1. carbon (Fd-3m, #227), V_C at a 90° Shockley partial, Burgers vector 1/6⟨112⟩, line along ⟨110⟩, glide plane (111), core structure: glide set, with the double-period reconstruction, one defect per 10.1 Å of line: dielectric-dependent r²SCAN hybrid on r²SCAN geometries (remark: the same calculation in r2SCAN missed its lab check in Si) binding energy to the dislocation (positive if they attract, Fermi level at mid-gap, charge 0 at the core and -1 in the bulk) 2.60 eV
2. Si (Fd-3m), Zr on Si's site at the 90° Shockley partial, Burgers vector 1/6⟨112⟩, line along ⟨110⟩, glide plane (111), core structure: glide set, with the double-period reconstruction, one defect per 15.4 Å of line: HSE06 on r²SCAN geometries (remark: the same calculation in r2SCAN missed its lab check) binding energy to the dislocation (positive if they attract, Fermi level 0.09 eV above the valence band) 1.52 eV, binding energy to the dislocation (positive if they attract, Fermi level 0.97 eV above the valence band) 1.52 eV
3. carborundum (P6_3mc, #186), O replacing C at an edge-type threading dislocation with an a-type Burgers vector, polytype 4H, 1/3⟨11-20⟩(1-100) slip system, ξ = [0001], minimum-energy core among those found, linear defect density of 1 per 10.1 Å: HSE06 on r²SCAN geometries (remark: the same calculation in r2SCAN missed its lab check in Si; may not be converged with the cell's size; a better reconstructed core would probably bind less) binding energy to the dislocation (positive if they attract, Fermi level 0.97 eV above the valence band) 3.54 eV, binding energy to the dislocation (positive if they attract, Fermi level 1.89 eV above the valence band) 5.22 eV
4. GaAs (F-43m), Au on Ga's site at the perfect screw dislocation, Burgers vector 1/2⟨110⟩, line along ⟨110⟩, core structure: glide set, reconstructed with a double period, one defect per 16.0 Å of line: HSE06 on r²SCAN geometries (remark: the same calculation in r2SCAN missed its lab check in Si) binding energy to the dislocation (positive if they attract, Fermi level at mid-gap, charge 0 at the core and -1 in the bulk) 1.10 eV, binding energy to the dislocation (positive if they attract, charge 0) 1.42 eV, binding energy to the dislocation (positive if they attract, charge -1) 1.08 eV, binding energy to the dislocation (positive if they attract, charge -2) 0.67 eV
5. wolfram (Im-3m, #229), Os replacing W at a ⟨100⟩ dislocation of edge character, ⟨100⟩(011) slip system, dislocation line along ⟨011⟩, one defect every 8.9 Å along the dislocation: r²SCAN on PBEsol geometries (remark: this method missed its lab check) binding energy to the dislocation (positive if they attract) 1.59 eV
6. cadmium(II) telluride (F-43m, #216), Te-site N at the 30° Cd-core Shockley partial, Burgers vector 1/6⟨112⟩, line along ⟨110⟩, glide plane (111), core structure: glide set, unreconstructed, one defect per 18.5 Å of line: HSE06 on r²SCAN geometries (remark: the same calculation in r2SCAN missed its lab check in Si; includes the potential of a charged line, which depends on the cell) binding energy to the dislocation (positive if they attract, Fermi level 0.38 eV above the valence band) 0.73 eV, binding energy to the dislocation (positive if they attract, Fermi level 1.46 eV above the valence band) 0.73 eV
7. iridium (Fm-3m, #225), osmium replacing iridium at the 60-degree (1/2)⟨110⟩ dislocation, b = 1/2⟨110⟩, line direction ⟨110⟩, slip plane (111), defect spacing of 8.1 Å along the line: r²SCAN on PBEsol geometries (remark: this method missed its lab check in other metals) binding energy to the dislocation (positive if they attract) 0.07 eV
8. germanium (Fd-3m, #227), Ag substituting for Ge at the 30° Shockley partial, Burgers vector 1/6⟨112⟩, line along ⟨110⟩, glide plane (111), core structure: glide set, with its core atoms paired along the line, one defect per 16.1 Å of line: dielectric-dependent r²SCAN hybrid on r²SCAN geometries (remark: the same calculation in r2SCAN missed its lab check in Si; an electronic state is unsure) binding energy to the dislocation (positive if they attract, charge -1) 1.36 eV
9. boron monoarsenide (F-43m, #216), O_i at the 90° As-core Shockley partial, Burgers vector 1/6⟨112⟩, line along ⟨110⟩, glide plane (111), core structure: glide set, with the double-period reconstruction, one defect per 13.5 Å of line: HSE06 on r²SCAN geometries (remark: the same calculation in r2SCAN missed its lab check in Si; the clean core has a lower form, which was corrected for; the core shifts or is rebuilt, so it depends on the defects' spacing; includes the potential of a charged line, which depends on the cell) binding energy to the dislocation (positive if they attract, Fermi level 46% of the way up the gap, charge -2 at the core and 0 in the bulk) 2.21 eV
10. aluminium arsenide (F-43m, #216), Mg_Al at the Al core of the 30° Shockley partial dislocation, Burgers vector 1/6⟨112⟩, line along ⟨110⟩, glide plane (111), core structure: glide set, with its core atoms paired along the line, one defect per 16.1 Å of line: r²SCAN (remark: this method missed its lab check in Si; includes the potential of a charged line, which depends on the cell) binding energy to the dislocation (positive if they attract, Fermi level at mid-gap, charge +1 at the core and -1 in the bulk) 0.53 eV, binding energy to the dislocation (positive if they attract, charge -1) 0.16 eV
11. zinc(II) oxide (P6_3mc, #186), Hg substituting for Zn at an undissociated basal screw dislocation, Burgers vector 1/3⟨11-20⟩, line along ⟨11-20⟩, core structure: shuffle set, in the middle of a six-membered ring, one defect per 12.9 Å of line: r²SCAN (remark: this method missed its lab check in Si) binding energy to the dislocation (positive if they attract, charge 0) 0.67 eV
12. GaN (P63mc), Cr on Ga's site at the perfect basal screw dislocation, Burgers vector 1/3⟨11-20⟩, line along ⟨11-20⟩, core structure: shuffle set, in the middle of a six-membered ring, one defect per 12.7 Å of line: HSE06 on r²SCAN geometries (remark: the same calculation in r2SCAN missed its lab check in Si) binding energy to the dislocation (positive if they attract, Fermi level at mid-gap, charge 0 at the core and +1 in the bulk) 0.66 eV, binding energy to the dislocation (positive if they attract, charge +1) 0.31 eV, binding energy to the dislocation (positive if they attract, charge 0) 1.07 eV
13. ZnSe (F-43m), Se vacancy at the Se core of the 30° Shockley partial, Burgers vector 1/6⟨112⟩, line along ⟨110⟩, glide plane (111), lowest core structure found, one defect per 16.0 Å of line: r²SCAN (remark: this method missed its lab check in Si; includes the potential of a charged line, which depends on the cell) binding energy to the dislocation (positive if they attract, Fermi level 0.59 eV above the valence band) 2.21 eV, binding energy to the dislocation (positive if they attract, Fermi level 1.77 eV above the valence band) 1.36 eV
14. elemental iron (Im-3m, #229), Ta solute substituting for Fe at the edge dislocation with Burgers vector 1/2⟨111⟩, b = 1/2⟨111⟩, line direction ⟨112⟩, slip plane (110), defect spacing of 7.0 Å along the line: RPBE (remark: the same calculation in r2SCAN missed its lab check; functionals differ widely in iron) binding energy to the dislocation (positive if they attract) 0.47 eV
15. niobium metal (Im-3m, #229), Ar solute substituting for Nb at the edge dislocation with Burgers vector 1/2⟨111⟩, b = 1/2⟨111⟩, line direction ⟨112⟩, slip plane (110), defect spacing of 8.0 Å along the line: RPBE on PBEsol geometries (remark: the same calculation in r2SCAN missed its lab check in other metals) binding energy to the dislocation (positive if they attract) 1.20 eV
16. aluminium nitride (P6_3mc, #186), C replacing N at an edge-type threading dislocation with an a-type Burgers vector, Burgers vector 1/3⟨11-20⟩, line along [0001], glide plane (1-100), core structure: 4 ring, one defect per 10.0 Å of line: r²SCAN (remark: this method missed its lab check in Si) binding energy to the dislocation (positive if they attract, charge -1) 1.97 eV, binding energy to the dislocation (positive if they attract, charge +1) 3.02 eV, binding energy to the dislocation (positive if they attract, charge 0) 1.75 eV
17. InP (F-43m), Si on In's site at the P core of the Lomer edge dislocation, Burgers vector 1/2⟨110⟩, line along ⟨110⟩, glide plane (001), core structure: 5/7 ring, one defect per 16.7 Å of line: HSE06 on r²SCAN geometries (remark: the same calculation in r2SCAN missed its lab check in Si; includes the potential of a charged line, which depends on the cell; the crystal between the cell's cores is strongly sheared) binding energy to the dislocation (positive if they attract, Fermi level 0.44 eV above the valence band) 0.84 eV, binding energy to the dislocation (positive if they attract, Fermi level 0.91 eV above the valence band) 0.84 eV
18. GaSb (F-43m), Si on Ga's site at the Ga core of the 30° Shockley partial, Burgers vector 1/6⟨112⟩, line along ⟨110⟩, glide plane (111), core structure: glide set, with its core atoms paired along the line, one defect per 17.3 Å of line: HSE06 on r²SCAN geometries (remark: the same calculation in r2SCAN missed its lab check in Si; includes the potential of a charged line, which depends on the cell; an electronic state is unsure) binding energy to the dislocation (positive if they attract, Fermi level 0.1 eV above the valence band) 0.55 eV, binding energy to the dislocation (positive if they attract, Fermi level 0.69 eV above the valence band) 0.55 eV
19. GaP (F-43m), Si on P's site at the P core of the perfect 60° dislocation, Burgers vector 1/2⟨110⟩, line along ⟨110⟩, glide plane (111), core structure: glide set, with a 5/7 ring and a single period, one defect per 15.4 Å of line: HSE06 on r²SCAN geometries (remark: the same calculation in r2SCAN missed its lab check in Si; includes the potential of a charged line, which depends on the cell) binding energy to the dislocation (positive if they attract, Fermi level 0.68 eV above the valence band) 1.94 eV, binding energy to the dislocation (positive if they attract, Fermi level 1.51 eV above the valence band) 0.35 eV